With r²SCAN with a full core hole, we obtain for an O atom (neighbours Zn at 1.95 Å (which has 4 O), Zn at 2.00 Å (4 O), Zn at 2.05 Å (4 O), In at 2.06 Å (6 O)) in InGaZnO₄ (amorphous, low density, 4.75 g/cm³) (quenched, defect-free, sample ID 3, 1 eV broadening applied, energy calibrant: measured ZnO peak) (remark: such values missed their lab check; a learned potential made the glass) an onset of the O K-edge absorption (where the cross-section reaches 0.25 Mb) of 531.88 eV, a centroid of the O K-edge absorption (over 528 to 548 eV) of 538.81 eV, a peak energy of the O K-edge absorption (1st of 5 peaks) of 534.1 eV, a peak energy of the O K-edge absorption (2nd of 5 peaks) of 537.4 eV, a peak energy of the O K-edge absorption (3rd of 5 peaks) of 540.2 eV and a peak energy of the O K-edge absorption (4th of 5 peaks) of 543.2 eV.
Calculations on an O atom (neighbours Zn at 1.96 Å (which has 4 O), Ga at 1.98 Å (6 O), In at 2.19 Å (5 O), Zn at 2.28 Å (5 O)) in amorphous InGaZnO_x (In/Ga/Zn molar ratio 1/3/2) (quenched, defect-free, sample ID 1, 1 eV broadening applied, energy calibrant: measured ZnO peak) with r²SCAN with a full core hole (remark: such values missed their lab check; a learned potential made the glass) yield an onset of the O K-edge absorption (where the cross-section reaches 0.25 Mb) of 531.98 eV, a centroid of the O K-edge absorption (over 528 to 548 eV) of 538.48 eV, a peak energy of the O K-edge absorption (1st of 3 peaks) of 534.7 eV, a peak energy of the O K-edge absorption (2nd of 3 peaks) of 537.8 eV and a peak energy of the O K-edge absorption (3rd of 3 peaks) of 539.9 eV.